Computed values

Formula & Space group & Case & Theory & Remark & Result \\
\hline
La10Si8O3 & P6/mmm & r2SCAN structure & hybrid DFT (HSE06) & - & ballistic conductance per area (across the (0001) plane) 0.198 ×10¹⁵ S/m²; ballistic conductance per area (across the (10-10) plane) 0.180 ×10¹⁵ S/m²; ballistic conductance per area (across the (11-20) plane) 0.180 ×10¹⁵ S/m²; ballistic conductance per area (across the (10-11) plane) 0.207 ×10¹⁵ S/m² \\
rock-salt ZrN & - & - & TASK & not checked against measurements & ballistic conductance per area (across the (001) plane) 1.06 ×10¹⁵ S/m²; ballistic conductance per area (across the (110) plane) 1.13 ×10¹⁵ S/m²; ballistic conductance per area (across the (111) plane) 1.16 ×10¹⁵ S/m²; ballistic conductance per area (mean over all planes) 1.12 ×10¹⁵ S/m² \\
ZrCu4Ag & F-43m & r2SCAN lattice parameters and atomic positions & DFT-PBEsol & - & ballistic conductance per area (across the (001) plane) 0.628 ×10¹⁵ S/m²; ballistic conductance per area (across the (110) plane) 0.662 ×10¹⁵ S/m²; ballistic conductance per area (across the (111) plane) 0.645 ×10¹⁵ S/m² \\
CsHg2 & Imma & r2SCAN-optimized geometry with lattice parameters a < b < c & LAK & - & ballistic conductance per area (across the (111) plane) 0.282 ×10¹⁵ S/m² \\
TaIr & Pmma & crystal structure from r²SCAN, cell edges b, c, a in order of increasing length & LAK & - & ballistic conductance per area (across the (111) plane) 0.963 ×10¹⁵ S/m² \\
La3HfBi5 & P6_3/mcm & r2SCAN lattice parameters and atomic positions & DFT-PBEsol & without dispersion, so weakly bound layers or chains may lie too far apart & ballistic conductance per area (across the (0001) plane) 0.273 ×10¹⁵ S/m²; ballistic conductance per area (across the (10-10) plane) 0.106 ×10¹⁵ S/m²; ballistic conductance per area (across the (11-20) plane) 0.107 ×10¹⁵ S/m²; ballistic conductance per area (across the (10-11) plane) 0.238 ×10¹⁵ S/m² \\
La3Pd4Ge4 & Immm & r2SCAN-optimized geometry with lattice parameters a < b < c & hybrid DFT (HSE06) & - & ballistic conductance per area (across the (001) plane) 0.237 ×10¹⁵ S/m²; ballistic conductance per area (across the (100) plane) 0.537 ×10¹⁵ S/m²; ballistic conductance per area (across the (010) plane) 0.411 ×10¹⁵ S/m²; ballistic conductance per area (across the (110) plane) 0.482 ×10¹⁵ S/m²; ballistic conductance per area (across the (101) plane) 0.534 ×10¹⁵ S/m²; ballistic conductance per area (across the (011) plane) 0.409 ×10¹⁵ S/m² \\
NaPd3H2 & Cmmm & at the r2SCAN equilibrium geometry, lattice constants ordered c < a < b & DFT-PBEsol & - & ballistic conductance per area (across the (111) plane) 0.597 ×10¹⁵ S/m² \\
Ta2N & P-31m & r2SCAN lattice parameters and atomic positions & LAK & - & ballistic conductance per area (across the (0001) plane) 0.628 ×10¹⁵ S/m²; ballistic conductance per area (across the (10-10) plane) 0.334 ×10¹⁵ S/m²; ballistic conductance per area (across the (11-20) plane) 0.342 ×10¹⁵ S/m²; ballistic conductance per area (across the (10-11) plane) 0.479 ×10¹⁵ S/m² \\
hexagonal WC & P-6m2 & r2SCAN lattice parameters and atomic positions & r2SCAN + spin-orbit coupling & - & ballistic conductance per area (across the (0001) plane) 0.204 ×10¹⁵ S/m²; ballistic conductance per area (across the (10-10) plane) 0.237 ×10¹⁵ S/m²; ballistic conductance per area (across the (11-20) plane) 0.237 ×10¹⁵ S/m²; ballistic conductance per area (across the (10-11) plane) 0.242 ×10¹⁵ S/m² \\
TaRhTe4 & Pmn2_1 & r2SCAN-optimized geometry with lattice parameters a < b < c & DFT-PBEsol & without dispersion, so weakly bound layers or chains may lie too far apart & ballistic conductance per area (across the (001) plane) 0.0328 ×10¹⁵ S/m²; ballistic conductance per area (across the (100) plane) 0.0757 ×10¹⁵ S/m²; ballistic conductance per area (across the (010) plane) 0.0320 ×10¹⁵ S/m²; ballistic conductance per area (across the (110) plane) 0.0731 ×10¹⁵ S/m²; ballistic conductance per area (across the (101) plane) 0.0743 ×10¹⁵ S/m²; ballistic conductance per area (across the (011) plane) 0.0349 ×10¹⁵ S/m² \\
B32 NaTl & - & r2SCAN lattice parameters and atomic positions & DFT (r2SCAN) & the lattice has imaginary phonons at 295 K in one or more functionals & ballistic conductance per area (across the (001) plane) 0.264 ×10¹⁵ S/m²; ballistic conductance per area (across the (110) plane) 0.253 ×10¹⁵ S/m²; ballistic conductance per area (across the (111) plane) 0.257 ×10¹⁵ S/m² \\